DFT results

r²SCAN run on Tl2SeI4 (I4/mmm), (101) surface, 17.6 Å film finished: surface energy = 0.07 J/m2
LDA run on Ba2Zn2PSbO (P1) finished: hole mass (harmonic mean over directions) = 0.235 m_e